Simulation summary

With r2SCAN, we obtain for a substitutional Si impurity at the Ga site next to a vacant As site in CuAu-type In₀.₅Ga₀.₅As (net charge 0 e, In/Ga ordering on alternate (001) planes, unlike the near-random real alloy) (remark: such values missed their lab check; one k-point can split like atoms by about 0.3 eV) a ΔEB(As 3d) relative to the perfect crystal (initial state, mean of 2 atoms 3.1 Å from the defect centre) of 0.10 eV, a ΔEB(As 3d) w.r.t. perfect bulk (initial-state approx., 1 atom, 3.2 Å from defect center) of 0.00 eV, a ΔEB(As 3d) relative to the perfect crystal (initial state, mean of 2 atoms 4.0 Å from the defect centre) of 0.15 eV, a ΔEB(As 3d) relative to the perfect crystal (initial state, mean of 2 atoms 4.3 Å from the defect centre) of 0.24 eV and a ΔEB(As 3d) w.r.t. perfect bulk (initial-state approx., 1 atom, 5.3 Å from defect center) of -0.16 eV.
With r2SCAN, we obtain for an As-on-B antisite defect next to a substitutional Be impurity at the B site in cubic boron arsenide in F4̄3m, cubic (in the q = +1 charge state) (remark: such values missed their lab check; one k-point can split like atoms by about 0.3 eV) a ΔEB(As 3d) w.r.t. perfect bulk (initial-state approx., 1 atom, 1.4 Å from defect center) of 0.56 eV, a ΔEB(As 3d) w.r.t. perfect bulk (initial-state approx., 1 atom, 1.7 Å from defect center) of 1.71 eV, a ΔEB(As 3d) relative to the perfect crystal (initial state, mean of 2 atoms 2.7 Å from the defect centre) of -0.34 eV, a ΔEB(As 3d) relative to the perfect crystal (initial state, mean of 2 atoms 2.9 Å from the defect centre) of 1.18 eV, a ΔEB(As 3d) w.r.t. perfect bulk (initial-state approx., 1 atom, 3.6 Å from defect center) of -0.40 eV and a ΔEB(As 3d) w.r.t. perfect bulk (initial-state approx., 1 atom, 3.9 Å from defect center) of 1.18 eV.
Calculations on an As-on-Ga antisite defect next to a substitutional B impurity at the Ga site in zinc-blende gallium arsenide (in the q = 0 charge state) with r2SCAN (remark: such values missed their lab check; one k-point can split like atoms by about 0.3 eV) yield a ΔEB(As 3d) w.r.t. perfect bulk (initial-state approx., 1 atom, 1.2 Å from defect center) of -0.02 eV, a ΔEB(As 3d) w.r.t. perfect bulk (initial-state approx., 1 atom, 2.1 Å from defect center) of 0.94 eV, a ΔEB(As 3d) w.r.t. perfect bulk (initial-state approx., 1 atom, 2.9 Å from defect center) of 0.25 eV, a ΔEB(As 3d) w.r.t. perfect bulk (initial-state approx., 1 atom, 3.0 Å from defect center) of 0.24 eV, a ΔEB(As 3d) relative to the perfect crystal (initial state, mean of 2 atoms 3.3 Å from the defect centre) of 0.38 eV and a ΔEB(As 3d) w.r.t. perfect bulk (initial-state approx., 1 atom, 4.0 Å from defect center) of 0.15 eV.
With r2SCAN, we obtain for a substitutional Te impurity at the As site next to a vacant As site in zinc-blende aluminum arsenide in F4̄3m, cubic (in the q = 0 charge state) (remark: such values missed their lab check; one k-point can split like atoms by about 0.3 eV) a ΔEB(As 3d) relative to the perfect crystal (initial state, mean of 2 atoms 3.5 Å from the defect centre) of -0.03 eV, a ΔEB(As 3d) relative to the perfect crystal (initial state, mean of 2 atoms 3.6 Å from the defect centre) of -0.04 eV, a ΔEB(As 3d) relative to the perfect crystal (initial state, mean of 2 atoms 4.2 Å from the defect centre) of 0.08 eV, a ΔEB(As 3d) w.r.t. perfect bulk (initial-state approx., 1 atom, 5.2 Å from defect center) of -0.11 eV, a ΔEB(As 3d) relative to the perfect crystal (initial state, mean of 2 atoms 5.3 Å from the defect centre) of -0.15 eV and a ΔEB(As 3d) w.r.t. perfect bulk (initial-state approx., 1 atom, 5.6 Å from defect center) of 0.07 eV.